Computed values

C28H26Mn2N4O10 (P-1) by r²SCAN+rVV10 => net magnetization 0.1 μB per atom
Ag2Cr3TaS8 (P2/m) by r2SCAN meta-GGA => net magnetization 0.0 μB per atom
orthorhombic CaP3O9 (C222_1, no. 20) by r2SCAN meta-GGA => net magnetization 0.1 μB per atom
FeC6O4Cl2·3H2O (C2/c) by r²SCAN+U+rVV10 => net magnetization 0.2 μB per atom